Calculated properties

Formula & Symmetry & System & Method & Remark & Result \\
\hline
Hf1 Nb1 Pt1 S6 & P3m1 & - & rVV10 & - & lowest q = 0 optical phonon frequency ν_opt (minus sign if imaginary) 23.42 cm-1 \\
Ag2 Ca1 Ge1 S4 & I222 & - & HSE06 & - & calculated energy band gap 1.31 eV \\
strontium hafnium selenide & P1̄ & - & PBEsol & without LO-TO splitting & highest-frequency Γ mode without LO–TO splitting 225 cm-1 \\
Ba2 Mg1 O3 & Immm & - & PBEsol+D3(BJ) & without LO-TO splitting & highest-frequency Γ mode without LO–TO splitting 430 cm-1 \\
ordered Mo₀.₅W₀.₅Rh₂Cu & Cmmm & - & PBEsol & doubtful: it relaxed to a cell whose proportions differ from the given one's by over 8% & bulk modulus B0 279 GPa \\
Mo1 Pt1 Rh1 & I4mm & - & rSCAN & - & calculated energy band gap 0.00 eV \\
Cu2 Ni1 O2 & R3̄m & - & PBEsol & without LO-TO splitting & highest-frequency Γ mode without LO–TO splitting 420 cm-1 \\
As1 Br1 Zn2 & I4̄2d & - & optPBE-vdW & - & Debye temperature ΘD from the average sound velocity 188.3 K \\
S6 Sn1 Ti1 Zr1 & Cm & ε_biax = +0.8% in the (001) plane & rVV10 & - & lowest q = 0 optical phonon frequency ν_opt (minus sign if imaginary) -69.72 cm-1 \\
Al3BSb4 & Amm2 & - & r2SCAN & - & average volume per atom 26.6 Å³/atom \\
Al1 Fe1 O3 & Amm2 & - & PBEsol & not the ground state & theoretical density 4.305 g/cm3; ⟨dNN⟩ 1.838 Å; a-axis length 2.894 Å; length of lattice vector b 3.651 Å; c-axis length 9.550 Å; ⟨d⟩ from the Al site to its 6 NNs 1.919 Å \\
Ba2 Cu1 O3 & Immm & ε_biax = -1.5% in the (001) plane & MACE-MPA-0 (machine-learned potential) & - & ΔE vs. the undeformed cell 3.489 meV/atom; average in-plane stress (tensile positive) -2.206 GPa \\
I2 Lu2 Pb1 & R3̄m & (0001) biaxial strain, ε∥ = -2.25%, ε⊥ = 0 & LDA & - & D(E) averaged from about 0.2 eV below to about 0.2 eV above EF 0.226 states/eV per atom \\
Mg1 Pt5 & P4/mmm & - & HSE06 & - & average volume per atom 15.2 Å³/atom \\
Ge3Si7 & Imm2 & -0.5% uniaxial strain along [010] & PBEsol & - & lowest q = 0 optical phonon frequency ν_opt (minus sign if imaginary) 75.98 cm-1 \\
Na4Br3I & Pm-3m & - & SG4 & - & formation energy per atom -1.50 eV/atom \\
C4 Hf1 Si3 & P4̄m2 & fixed TiSi₃C₄ cell & GW (G0W0@PBE) & - & calculated energy band gap 0.99 eV \\
NbNiSi2 & P4/nmm & - & r2SCAN & - & lowest q = 0 optical phonon frequency ν_opt (minus sign if imaginary) 154.7 cm-1 \\
Ge1 Ta1 Ti1 & I4/mmm & - & PET-OMat-S (machine-learned potential) & - & elastic stiffness constant C44 29.59 GPa; isotropic Poisson ratio (VRH) 0.388 \\
ordered Mg₀.₇₅Zn₀.₂₅S₀.₇₅Te₀.₂₅ & Pm & - & PBEsol & - & aggregate shear-wave velocity VS 2.369 km s⁻¹; Debye temperature ΘD from the average sound velocity 275.3 K \\
Nb2CuCS2 & P3m1 & - & AM05 & - & D(E) averaged from about 0.2 eV below to about 0.2 eV above EF 0.278 states/eV per atom \\
Ge2 La2 N1 Sc2 & I4/mmm & - & PBEsol & - & bulk modulus B0 85 GPa \\
BaCrF6 & R-3m & at 12 GPa & r2SCAN+rVV10 & - & spin polarization around the Fermi energy 100 %; maximum atom-resolved spin moment 1.752 μB \\
C2 Ga1 Ni1 Ti4 & P6̄m2 & - & HSE06 & - & average volume per atom 12.8 Å³/atom \\
Se1 Zr1 & P6₃/mmc & - & r2SCAN & - & (ρλ)_c 23.30 10⁻¹⁶ Ω m²; relative energy E_rel (reference: P6̄m2 structure) 103.4 meV/atom \\
Al3 As1 P1 Sb1 & C222₁ & - & HSE06 & - & calculated energy band gap 1.84 eV \\
C1 N3 Ti1 W3 & Pmm2 & - & HSE06 & - & average volume per atom 9.9 Å³/atom \\
Be1 Cd3 S2 Se2 & R3m & ε_biax = +0.5% in the (101̄0) plane & PET-MAD-S 1.6 (machine-learned potential) & - & ΔE vs. the undeformed cell 0.375 meV/atom; average in-plane stress (tensile positive) 0.475 GPa \\
MgCd2HgS4 & Pm & - & HSE06 & - & calculated smallest valence-to-conduction band gap at the same k-point 2.119 eV \\
tungsten triselenide & Imma & - & LDA & - & D(E) averaged from about 0.4 eV below to about 0.4 eV above EF 0.540 states/eV per atom \\
Ca2AuP & R3m & - & TASK & - & calculated energy band gap 1.00 eV \\
K2SrSnS4 & I-42m & - & r2SCAN+D3(BJ) & without LO-TO splitting & highest-frequency Γ mode without LO–TO splitting 334 cm-1 \\